Calculations on substitutional Sc on the Hf site in Be2Hf (P6/mmm) (1 out of 12) with MS-PBEl (remark: doubtful: it includes the strain energy of another functional's geometry) yield a ΔE_sub of 0.35 eV.

With DFT-HSE06, we obtain for YCuSTe (P21/c) a shortest interatomic distance of 2.298 angstrom.